When the zinc beryllium telluride ZnBeTe2 (space group I-42d) is calculated with r2SCAN+rVV10, the magnetic moment per atom is 0.00 Bohr magnetons per atom.
When MgSbAs (space group I212121) is calculated with hybrid DFT (HSE06), the magnetic moment per atom is 0.00 Bohr magnetons per atom.